crystal  symmetry  functional  remark  ΔHf [eV/atom]
Ti4W5  P-3m1  MS-B86bl  -  0.0
Hf3Se4Te2  C2/m, no. 12  rev-vdW-DF2  -  -1.2
Nb4CoP  P4/mcc  PET-OMat-S (machine-learned potential)  -  -0.4
Au3Ag2Zn  Cmmm  PBEsol  -  -0.1
CoNi4Pt5  P4/mmm, no. 123  PBEsol  -  -0.1
HgMg3Se4  Pmm2, no. 25  PBEsol  -  -1.0
KCaHf2O6  Cmmm  PBEsol  -  -3.0
CdCsF6Sc  P312, no. 149  SevenNet-0 (machine-learned potential)  -  -3.1
LaMg2Si2  P-3m1  PBEsol  -  -0.3
AlGa3PSb3  R3m, no. 160  LDA  doubtful: it includes the strain energy of another functional's geometry  -0.1
W4GeC  P2/c  PET-MAD-S 1.6 (machine-learned potential)  -  0.5
Y3PdAg2  P4/mmm  MS-PBEl  doubtful: it includes the strain energy of another functional's geometry  -0.6